Calculated properties

compound & space group & system & theory & result \\
\hline
orthorhombic WNiSi & Pnma & - & r2SCAN & magnetic moment per atom 0.0 μB per atom \\
hexagonal Zr$_5$Pb$_3$Sn & P6$_3$/mcm & - & r2SCAN & mass per unit volume 9.57 g/cm³; signed distance to the hull of all other phases (positive above) -6 meV/atom; cohesive energy (E$_{coh}$) 4.92 eV per atom; density of states at the Fermi energy 0.49 per eV per atom \\
Zr2CAs & P63/mmc & - & r2SCAN & mass per unit volume 6.78 g/cm³; signed distance to the hull of all other phases (positive above) 29 meV/atom; cohesive energy (E$_{coh}$) 6.60 eV per atom; density of states at the Fermi energy 0.51 per eV per atom \\
orthorhombic CsErCdTe$_3$ & Cmcm & - & r2SCAN & r2SCAN electronic dielectric constant 6.37 \\
K2Nb3F9 & P-1 & - & r2SCAN & modulus of rigidity 6 GPa; E 16 GPa \\
Fe2Ge & P-62m & (10-11) surface & RPBE & E$_{ad}$ of H using RPBE -0.443 eV \\
monoclinic Cu$_2$SiSe$_3$ & Cc & - & r2SCAN & atomic volume 21 Å³ per atom \\
tetragonal ordered Mg$_{0.2}$Zn$_{0.8}$S & I-4 & - & a fit to the RPA's screening (on r2SCAN's bands) & inverse screening radius 1.26 Å⁻¹ \\